r2SCAN+rVV10 predicts that the Cr2AlC(0001)/Mo(111) interface has a work of separation W_sep of 4.59 J m-2, a closest atomic contact across the interface of 2.25 angstrom and a ΔΦ (Cr2AlC relative to Mo) of 0.647 eV.
a dielectric-dependent hybrid + SOC gives La0.5Y0.5ScO3/CaHf0.75Ge0.25O3 on SrTiO3(001) (remark: this method failed a lab check: barrier for electrons) a conduction band offset (CaHf0.75Ge0.25O3 relative to La0.5Y0.5ScO3) of -0.341 eV.
r2SCAN+rVV10 gives the BeS(111)B/CrI3(0001) interface a work of separation W_sep of 0.319 J m-2, a closest atomic contact across the interface of 2.67 angstrom and a dipole potential step across the interface of 0.994 eV.
r2SCAN+rVV10 with HSE06 band edges predicts that a bilayer with PdS2 on top of SnSe has a conduction band offset (PdS2 relative to SnSe) of -0.647 eV.